DFT results

Formula & Space group & Functional & Theoretical band gap [eV] \\
\hline
SrBiCuO3 & Cmcm & PBE+D3(BJ) & 1.5 \\